Crystal & Space group & Case & Method & Remark & Result \\
\hline
wurtzite ZnSe & P63mc & electrons & HSE06 + SOC & - & absolute Seebeck coefficient S(T = 300 K) at doping level N = 1e+18 cm⁻³ -242 uV/K; absolute Seebeck coefficient S(T = 300 K) at doping level N = 1e+19 cm⁻³ -86 uV/K; absolute Seebeck coefficient S(T = 300 K) at doping level N = 1e+20 cm⁻³ -22 uV/K \\
triclinic RhBi$_{2}$ & - & conduction electrons & HSE06 + SOC & - & absolute Seebeck coefficient S(T = 300 K) at doping level N = 1e+18 cm⁻³ 6 uV/K; absolute Seebeck coefficient S(T = 300 K) at doping level N = 1e+19 cm⁻³ 5 uV/K; absolute Seebeck coefficient S(T = 300 K) at doping level N = 1e+20 cm⁻³ 1 uV/K; absolute Seebeck coefficient S(T = 300 K) at doping level N = 1e+21 cm⁻³ -23 uV/K \\
Ca$_{3}$In$_{2}$P$_{4}$ & #58 & positive charge carriers (holes) & HSE06 + SOC & - & absolute Seebeck coefficient S(T = 300 K) at doping level N = 1e+18 cm⁻³ 373 uV/K; absolute Seebeck coefficient S(T = 300 K) at doping level N = 1e+19 cm⁻³ 188 uV/K; absolute Seebeck coefficient S(T = 300 K) at doping level N = 1e+20 cm⁻³ 67 uV/K; absolute Seebeck coefficient S(T = 300 K) at doping level N = 1e+21 cm⁻³ 31 uV/K \\
SrCa$_{4}$Se$_{5}$ & #12 & conduction electrons & r²SCAN + SOC & - & absolute Seebeck coefficient S(T = 300 K) at doping level N = 1e+18 cm⁻³ -495 uV/K; absolute Seebeck coefficient S(T = 300 K) at doping level N = 1e+19 cm⁻³ -299 uV/K; absolute Seebeck coefficient S(T = 300 K) at doping level N = 1e+20 cm⁻³ -124 uV/K; absolute Seebeck coefficient S(T = 300 K) at doping level N = 1e+21 cm⁻³ -32 uV/K \\
tetragonal caesium azide & - & conduction electrons & HSE06 + SOC & - & absolute Seebeck coefficient S(T = 300 K) at doping level N = 1e+18 cm⁻³ -596 uV/K; absolute Seebeck coefficient S(T = 300 K) at doping level N = 1e+19 cm⁻³ -399 uV/K; absolute Seebeck coefficient S(T = 300 K) at doping level N = 1e+20 cm⁻³ -216 uV/K; absolute Seebeck coefficient S(T = 300 K) at doping level N = 1e+21 cm⁻³ -73 uV/K \\
Hg$_{3}$ZnS$_{4}$ & #215 & conduction electrons & HSE06 + SOC & - & absolute Seebeck coefficient S(T = 300 K) at doping level N = 1e+18 cm⁻³ -208 uV/K; absolute Seebeck coefficient S(T = 300 K) at doping level N = 1e+19 cm⁻³ -70 uV/K \\
MgPTe$_{3}$ & #12 & conduction electrons & HSE06 + SOC & - & absolute Seebeck coefficient S(T = 300 K) at doping level N = 1e+18 cm⁻³ -476 uV/K; absolute Seebeck coefficient S(T = 300 K) at doping level N = 1e+19 cm⁻³ -283 uV/K; absolute Seebeck coefficient S(T = 300 K) at doping level N = 1e+20 cm⁻³ -127 uV/K; absolute Seebeck coefficient S(T = 300 K) at doping level N = 1e+21 cm⁻³ -37 uV/K \\
RhV$_{3}$O$_{9}$ & #15 & conduction electrons & r²SCAN + SOC & The undoped crystal's own electrons and holes change the coefficient by 10 μV/K or more up to 10¹⁹ per cm³ at 900 K, and the second set's often at heavier doping and lower temperature too. Those values hang on the gap, and on giving electrons and holes the same relaxation time. r2SCAN usually makes a gap too narrow. HSE06 gives these bands a gap of 2.19 eV & absolute Seebeck coefficient S(T = 300 K) at doping level N = 1e+18 cm⁻³ -528 uV/K; absolute Seebeck coefficient S(T = 300 K) at doping level N = 1e+19 cm⁻³ -333 uV/K; absolute Seebeck coefficient S(T = 300 K) at doping level N = 1e+20 cm⁻³ -159 uV/K; absolute Seebeck coefficient S(T = 300 K) at doping level N = 1e+21 cm⁻³ -77 uV/K \\
pyroxene CaZnGe$_{2}$O$_{6}$ & - & conduction electrons & r²SCAN + SOC & - & absolute Seebeck coefficient S(T = 300 K) at doping level N = 1e+18 cm⁻³ -362 uV/K; absolute Seebeck coefficient S(T = 300 K) at doping level N = 1e+19 cm⁻³ -176 uV/K; absolute Seebeck coefficient S(T = 300 K) at doping level N = 1e+20 cm⁻³ -51 uV/K \\
Ga5As3S3 & Pmm2 & electrons & r²SCAN + SOC & - & absolute Seebeck coefficient S(T = 300 K) at doping level N = 1e+18 cm⁻³ -271 uV/K; absolute Seebeck coefficient S(T = 300 K) at doping level N = 1e+19 cm⁻³ -122 uV/K; absolute Seebeck coefficient S(T = 300 K) at doping level N = 1e+20 cm⁻³ -51 uV/K \\
K$_{2}$PdP$_{2}$ & #63 & positive charge carriers (holes) & r²SCAN + SOC & The undoped crystal's own electrons and holes change the coefficient by 10 μV/K or more up to 10¹⁸ per cm³ at 900 K, and the second set's often at heavier doping and lower temperature too. Those values hang on the gap, and on giving electrons and holes the same relaxation time. r2SCAN usually makes a gap too narrow. HSE06 gives these bands a gap of 1.77 eV & absolute Seebeck coefficient S(T = 300 K) at doping level N = 1e+18 cm⁻³ 655 uV/K; absolute Seebeck coefficient S(T = 300 K) at doping level N = 1e+19 cm⁻³ 456 uV/K; absolute Seebeck coefficient S(T = 300 K) at doping level N = 1e+20 cm⁻³ 257 uV/K; absolute Seebeck coefficient S(T = 300 K) at doping level N = 1e+21 cm⁻³ 48 uV/K \\
lead(II) zirconate & #148 & positive charge carriers (holes) & r²SCAN + SOC & - & absolute Seebeck coefficient S(T = 300 K) at doping level N = 1e+18 cm⁻³ 503 uV/K; absolute Seebeck coefficient S(T = 300 K) at doping level N = 1e+19 cm⁻³ 308 uV/K; absolute Seebeck coefficient S(T = 300 K) at doping level N = 1e+20 cm⁻³ 142 uV/K; absolute Seebeck coefficient S(T = 300 K) at doping level N = 1e+21 cm⁻³ 42 uV/K \\
Fe2P-type dipalladium silicide & - & positive charge carriers (holes) & r²SCAN + SOC & The undoped crystal's own electrons and holes change the coefficient by 10 μV/K or more up to 10²¹ per cm³ at 300 K, up to 10²¹ at 600 K and up to 10²¹ at 900 K, and the second set's often at heavier doping and lower temperature too. Those values hang on the overlap, and on giving electrons and holes the same relaxation time. HSE06 gives these bands no gap & absolute Seebeck coefficient S(T = 300 K) at doping level N = 1e+18 cm⁻³ 5 uV/K; absolute Seebeck coefficient S(T = 300 K) at doping level N = 1e+19 cm⁻³ 5 uV/K; absolute Seebeck coefficient S(T = 300 K) at doping level N = 1e+20 cm⁻³ 5 uV/K; absolute Seebeck coefficient S(T = 300 K) at doping level N = 1e+21 cm⁻³ 5 uV/K \\
Ag$_{2}$MgGaF$_{7}$ & #74 & positive charge carriers (holes) & r²SCAN + SOC & The holes are so heavy that they may hop rather than move in bands, which the calculation assumes & absolute Seebeck coefficient S(T = 300 K) at doping level N = 1e+18 cm⁻³ 828 uV/K; absolute Seebeck coefficient S(T = 300 K) at doping level N = 1e+19 cm⁻³ 630 uV/K; absolute Seebeck coefficient S(T = 300 K) at doping level N = 1e+20 cm⁻³ 432 uV/K; absolute Seebeck coefficient S(T = 300 K) at doping level N = 1e+21 cm⁻³ 235 uV/K \\
La$_{3}$RuI$_{3}$ & #11 & conduction electrons & r²SCAN + SOC & The undoped crystal's own electrons and holes change the coefficient by 10 μV/K or more up to 10²⁰ per cm³ at 300 K, up to 10²¹ at 600 K and up to 10²¹ at 900 K, and the second set's often at heavier doping and lower temperature too. Those values, of which some even have their sign reversed, hang on the overlap, and on giving electrons and holes the same relaxation time. r2SCAN can close a real gap. HSE06 gives these bands a gap of 0.14 eV & absolute Seebeck coefficient S(T = 300 K) at doping level N = 1e+18 cm⁻³ 6 uV/K; absolute Seebeck coefficient S(T = 300 K) at doping level N = 1e+19 cm⁻³ -4 uV/K; absolute Seebeck coefficient S(T = 300 K) at doping level N = 1e+20 cm⁻³ -70 uV/K; absolute Seebeck coefficient S(T = 300 K) at doping level N = 1e+21 cm⁻³ -25 uV/K \\
magnesium monoxide & - & conduction electrons & HSE06 + SOC & - & absolute Seebeck coefficient S(T = 300 K) at doping level N = 1e+18 cm⁻³ -362 uV/K; absolute Seebeck coefficient S(T = 300 K) at doping level N = 1e+19 cm⁻³ -175 uV/K; absolute Seebeck coefficient S(T = 300 K) at doping level N = 1e+20 cm⁻³ -50 uV/K \\
C14H16N2O8Zn & P-1 & holes & r²SCAN + SOC & - & absolute Seebeck coefficient S(T = 300 K) at doping level N = 1e+18 cm⁻³ 659 uV/K; absolute Seebeck coefficient S(T = 300 K) at doping level N = 1e+19 cm⁻³ 461 uV/K; absolute Seebeck coefficient S(T = 300 K) at doping level N = 1e+20 cm⁻³ 264 uV/K; absolute Seebeck coefficient S(T = 300 K) at doping level N = 1e+21 cm⁻³ 84 uV/K \\
HgSnSe & #156 & conduction electrons & HSE06 + SOC & - & absolute Seebeck coefficient S(T = 300 K) at doping level N = 1e+18 cm⁻³ -16 uV/K; absolute Seebeck coefficient S(T = 300 K) at doping level N = 1e+19 cm⁻³ -17 uV/K; absolute Seebeck coefficient S(T = 300 K) at doping level N = 1e+20 cm⁻³ -23 uV/K; absolute Seebeck coefficient S(T = 300 K) at doping level N = 1e+21 cm⁻³ -33 uV/K \\
Tl4GeS4 & Cc & holes & r²SCAN + SOC & - & absolute Seebeck coefficient S(T = 300 K) at doping level N = 1e+18 cm⁻³ 670 uV/K; absolute Seebeck coefficient S(T = 300 K) at doping level N = 1e+19 cm⁻³ 472 uV/K; absolute Seebeck coefficient S(T = 300 K) at doping level N = 1e+20 cm⁻³ 274 uV/K; absolute Seebeck coefficient S(T = 300 K) at doping level N = 1e+21 cm⁻³ 77 uV/K \\
CsNdO2 & P63/mmc & holes & r²SCAN + SOC & - & absolute Seebeck coefficient S(T = 300 K) at doping level N = 1e+18 cm⁻³ 725 uV/K; absolute Seebeck coefficient S(T = 300 K) at doping level N = 1e+19 cm⁻³ 528 uV/K; absolute Seebeck coefficient S(T = 300 K) at doping level N = 1e+20 cm⁻³ 335 uV/K; absolute Seebeck coefficient S(T = 300 K) at doping level N = 1e+21 cm⁻³ 169 uV/K \\
C4H12CaO10 & P-1 & electrons & HSE06 + SOC & The electrons are so heavy that they may hop rather than move in bands, which the calculation assumes & absolute Seebeck coefficient S(T = 300 K) at doping level N = 1e+18 cm⁻³ -683 uV/K; absolute Seebeck coefficient S(T = 300 K) at doping level N = 1e+19 cm⁻³ -485 uV/K; absolute Seebeck coefficient S(T = 300 K) at doping level N = 1e+20 cm⁻³ -288 uV/K; absolute Seebeck coefficient S(T = 300 K) at doping level N = 1e+21 cm⁻³ -106 uV/K \\
Sr4MgRe2O12 & R-3m & electrons & r²SCAN + SOC & - & absolute Seebeck coefficient S(T = 300 K) at doping level N = 1e+18 cm⁻³ -717 uV/K; absolute Seebeck coefficient S(T = 300 K) at doping level N = 1e+19 cm⁻³ -518 uV/K; absolute Seebeck coefficient S(T = 300 K) at doping level N = 1e+20 cm⁻³ -321 uV/K; absolute Seebeck coefficient S(T = 300 K) at doping level N = 1e+21 cm⁻³ -133 uV/K \\
Th2N2S & P-3m1 & electrons & HSE06 + SOC & - & absolute Seebeck coefficient S(T = 300 K) at doping level N = 1e+18 cm⁻³ -432 uV/K; absolute Seebeck coefficient S(T = 300 K) at doping level N = 1e+19 cm⁻³ -239 uV/K; absolute Seebeck coefficient S(T = 300 K) at doping level N = 1e+20 cm⁻³ -89 uV/K; absolute Seebeck coefficient S(T = 300 K) at doping level N = 1e+21 cm⁻³ -40 uV/K \\
BT2 & #12 & conduction electrons & r²SCAN + SOC & - & absolute Seebeck coefficient S(T = 300 K) at doping level N = 1e+18 cm⁻³ -502 uV/K; absolute Seebeck coefficient S(T = 300 K) at doping level N = 1e+19 cm⁻³ -306 uV/K; absolute Seebeck coefficient S(T = 300 K) at doping level N = 1e+20 cm⁻³ -132 uV/K; absolute Seebeck coefficient S(T = 300 K) at doping level N = 1e+21 cm⁻³ -36 uV/K \\
Ag$_{2}$TeF$_{6}$ & #136 & positive charge carriers (holes) & r²SCAN + SOC & - & absolute Seebeck coefficient S(T = 300 K) at doping level N = 1e+18 cm⁻³ 690 uV/K; absolute Seebeck coefficient S(T = 300 K) at doping level N = 1e+19 cm⁻³ 492 uV/K; absolute Seebeck coefficient S(T = 300 K) at doping level N = 1e+20 cm⁻³ 293 uV/K; absolute Seebeck coefficient S(T = 300 K) at doping level N = 1e+21 cm⁻³ 97 uV/K \\
Ca$_{2}$(CN$_{2}$)F$_{2}$ & #164 & positive charge carriers (holes) & HSE06 + SOC & The holes are so heavy that they may hop rather than move in bands, which the calculation assumes & absolute Seebeck coefficient S(T = 300 K) at doping level N = 1e+18 cm⁻³ 776 uV/K; absolute Seebeck coefficient S(T = 300 K) at doping level N = 1e+19 cm⁻³ 577 uV/K; absolute Seebeck coefficient S(T = 300 K) at doping level N = 1e+20 cm⁻³ 379 uV/K; absolute Seebeck coefficient S(T = 300 K) at doping level N = 1e+21 cm⁻³ 184 uV/K \\
RbNaS & #129 & conduction electrons & r²SCAN + SOC & - & absolute Seebeck coefficient S(T = 300 K) at doping level N = 1e+18 cm⁻³ -341 uV/K; absolute Seebeck coefficient S(T = 300 K) at doping level N = 1e+19 cm⁻³ -158 uV/K; absolute Seebeck coefficient S(T = 300 K) at doping level N = 1e+20 cm⁻³ -44 uV/K \\
4M-yttrium selenide fluoride & - & positive charge carriers (holes) & r²SCAN + SOC & - & absolute Seebeck coefficient S(T = 300 K) at doping level N = 1e+18 cm⁻³ 462 uV/K; absolute Seebeck coefficient S(T = 300 K) at doping level N = 1e+19 cm⁻³ 268 uV/K; absolute Seebeck coefficient S(T = 300 K) at doping level N = 1e+20 cm⁻³ 102 uV/K; absolute Seebeck coefficient S(T = 300 K) at doping level N = 1e+21 cm⁻³ 28 uV/K \\
Sr$_{3}$Y$_{2}$O$_{6}$ & #139 & positive charge carriers (holes) & HSE06 + SOC & - & absolute Seebeck coefficient S(T = 300 K) at doping level N = 1e+18 cm⁻³ 565 uV/K; absolute Seebeck coefficient S(T = 300 K) at doping level N = 1e+19 cm⁻³ 367 uV/K; absolute Seebeck coefficient S(T = 300 K) at doping level N = 1e+20 cm⁻³ 171 uV/K; absolute Seebeck coefficient S(T = 300 K) at doping level N = 1e+21 cm⁻³ 56 uV/K \\
HgCdS$_{2}$ & #160 & conduction electrons & HSE06 + SOC & - & absolute Seebeck coefficient S(T = 300 K) at doping level N = 1e+18 cm⁻³ -216 uV/K; absolute Seebeck coefficient S(T = 300 K) at doping level N = 1e+19 cm⁻³ -74 uV/K; absolute Seebeck coefficient S(T = 300 K) at doping level N = 1e+20 cm⁻³ -22 uV/K \\
CuAlHfS$_{4}$ & #74 & conduction electrons & HSE06 + SOC & - & absolute Seebeck coefficient S(T = 300 K) at doping level N = 1e+18 cm⁻³ -355 uV/K; absolute Seebeck coefficient S(T = 300 K) at doping level N = 1e+19 cm⁻³ -171 uV/K; absolute Seebeck coefficient S(T = 300 K) at doping level N = 1e+20 cm⁻³ -55 uV/K \\
AgInGeSe$_{4}$ & #82 & conduction electrons & r²SCAN + SOC & - & absolute Seebeck coefficient S(T = 300 K) at doping level N = 1e+18 cm⁻³ -287 uV/K; absolute Seebeck coefficient S(T = 300 K) at doping level N = 1e+19 cm⁻³ -117 uV/K; absolute Seebeck coefficient S(T = 300 K) at doping level N = 1e+20 cm⁻³ -32 uV/K \\